compound & space group & case & theory & remark & formation energy [eV] \\
\hline
ordered GaAs0.25Sb0.75 & Cm, No. 8 & V_Ga^{0} defect (site 4 of 6), 32-atom supercell, referenced to the pure elements & PBEsol & - & 2.05 \\
Y2Au3AgGa4 & P-4m2, No. 115 & V_Au^{0} defect (5-fold site), 30-atom supercell, referenced to the pure elements & PET-MAD-S 1.6 (machine-learned potential) & - & 1.34 \\
Y2CuGeBi & P63/mmc, No. 194 & V_Y^{0} defect, 30-atom supercell, referenced to the pure elements & PBEsol & - & 3.98 \\
NbW4CrN6 & P-6m2 & neutral W vacancy (site 2 of 2), 48-atom cell, from the pure elements & SevenNet-0 (machine-learned potential) & not the ground state & 0.35 \\
BaCeN2 & P63/mmc, No. 194 & N_i^{0} defect, 32-atom supercell, referenced to the pure elements & r2SCAN & doubtful: it includes the strain energy of another functional's geometry & 0.85 \\
NbMo2Pt & P42/mmc & neutral Mo vacancy, 32-atom cell, from the pure elements & r2SCAN+SOC & - & 2.30 \\
Ti3CoAl8 & P2/m, No. 10 & V_Al^{0} defect (site 3 of 5), 24-atom supercell, referenced to the pure elements & r2SCAN & - & 2.05 \\
K2HN3C3O3 & Cmcm, No. 63 & H_i^{0} defect, 24-atom supercell, referenced to the pure elements & LDA & doubtful: it includes the strain energy of another functional's geometry & 1.58 \\
ordered SnS1.5Te0.5 & - & V_Te^{0} defect in a sheet, 36-atom supercell, referenced to the pure elements & PBEsol & - & 0.98 \\
spinel MgIn2Se4 & - & In_Mg^{0} defect, 28-atom supercell, referenced to the pure elements & PBEsol & - & 1.75 \\
Ti8C5O3 & R-3m & neutral Ti vacancy (next to 4 C and 2 O), 32-atom cell, from the pure elements & r2SCAN-L & doubtful: it includes the strain energy of another functional's geometry & 4.53 \\
ScAgSn2Se4 & P2/m & neutral Sn-on-Sc antisite, 32-atom cell, from the pure elements & PBEsol & - & 2.48 \\